Ra2Mn3Sb2O2 in I4/mmm, No. 139 / r²SCAN / NN Mn–O separation 2.20 Å / NN Mn–Sb separation 2.74 Å / NN Ra–O separation 2.84 Å
Hg7SnP4Br6 in P213, No. 198 / r2SCAN+rVV10 / shortest P–P distance 2.18 Å / NN Hg–P separation 2.38 Å / NN Sn–Br separation 2.73 Å / NN Hg–Br separation 3.00 Å
RbCaNdCl6 in P-31c, No. 163 / r2SCAN+rVV10 / NN Ca–Cl separation 2.73 Å / NN Nd–Cl separation 2.74 Å / NN Rb–Cl separation 3.25 Å
Sc2ZrRh3Ge3 in Amm2, No. 38 / r²SCAN / NN Rh–Ge separation 2.52 Å / NN Sc–Ge separation 2.77 Å / NN Zr–Ge separation 2.79 Å
Zr2Ti2In in I4/mmm / r²SCAN / shortest Ti–Ti distance 2.88 Å / shortest In–In distance 3.05 Å / shortest Zr–Zr distance 3.05 Å
La4Ti2O4Se5 in Cmc21 / r²SCAN / NN Ti–O separation 1.88 Å / NN La–O separation 2.29 Å / NN Ti–Se separation 2.57 Å / NN La–Se separation 3.06 Å
Ta2O3(TeO3)2 in P21/c, No. 14 / r²SCAN / NN Te–O separation 1.86 Å / NN Ta–O separation 1.90 Å
RuIr2Sn7 in Fmm2, No. 42 / r²SCAN / NN Ir–Sn separation 2.74 Å / NN Ru–Sn separation 2.74 Å
Ni5Pt2 in C2/m, No. 12 / r²SCAN / shortest Ni–Ni distance 2.44 Å / NN Ni–Pt separation 2.53 Å
ScTa4Fe5 in P4/mmm, No. 123 / r²SCAN / NN Ta–Fe separation 2.56 Å / NN Sc–Fe separation 2.79 Å
LaMnInTe3 in Cmcm / r2SCAN+rVV10 / NN Mn–Te separation 2.70 Å / NN La–Te separation 3.21 Å / NN In–Te separation 3.47 Å
CuTi3Sn2(PO4)6 in P1, No. 1 / r2SCAN+U / NN P–O separation 1.50 Å / NN Ti–O separation 1.84 Å / NN Cu–O separation 1.91 Å / NN Sn–O separation 2.14 Å
Ag2FeTeO6 in R-3, No. 148 / r2SCAN+U / NN Te–O separation 1.93 Å / NN Fe–O separation 2.04 Å / NN Ag–O separation 2.27 Å
Ti5VPd4 in P4/mmm, No. 123 / r²SCAN / NN Ti–V separation 2.66 Å / NN Ti–Pd separation 2.74 Å
YAu9Zn3 in C2/m, No. 12 / r²SCAN / NN Au–Zn separation 2.61 Å / shortest Zn–Zn distance 2.65 Å / NN Y–Au separation 3.17 Å
MgSn2Br6 in C2/m, No. 12 / r2SCAN+rVV10 / NN Mg–Br separation 2.61 Å / NN Sn–Br separation 2.83 Å
SrSmCuSe3 in Cmcm, No. 63 / r2SCAN+rVV10 / NN Cu–Se separation 2.45 Å / NN Sm–Se separation 2.89 Å / NN Sr–Se separation 3.09 Å
Mn2FeZnN in P4/mmm / r²SCAN / NN Fe–N separation 1.86 Å / NN Mn–N separation 1.99 Å / NN Mn–Zn separation 2.73 Å
Cs2ReH9 in P-62m / r²SCAN / NN Re–H separation 1.67 Å / NN Cs–H separation 2.99 Å
TaIr2Ge2 in Pnnm, No. 58 / r²SCAN / shortest Ge–Ge distance 2.48 Å / NN Ir–Ge separation 2.50 Å / NN Ta–Ir separation 2.76 Å
MnAlP in Pnma / r²SCAN / NN Mn–P separation 2.28 Å / NN Al–P separation 2.55 Å
Ba3CdRuO6 in R-3c, No. 167 / r²SCAN / NN Ru–O separation 2.03 Å / NN Cd–O separation 2.37 Å / NN Ba–O separation 2.69 Å
Hf3Fe8In in R3m, No. 160 / r²SCAN / shortest Fe–Fe distance 2.47 Å / NN Hf–Fe separation 2.88 Å / NN Fe–In separation 2.91 Å
VZn3 in P4/mmm, No. 123 / r²SCAN / NN V–Zn separation 2.68 Å / shortest Zn–Zn distance 2.68 Å